DFT results

r2SCAN meta-GGA predicts that Sr2MnReO6 (#225) (remark: doubtful) has a net spin moment of 0.27 μB per atom. Experiment gives Sr2MnReO6 (double perovskite, P21/c) a saturation moment per atom of 0.28 μB (4.2 K, at 5 T).

r2SCAN meta-GGA gives Ag8CuIn3 (#156) a theoretical Eg of 0.00 eV.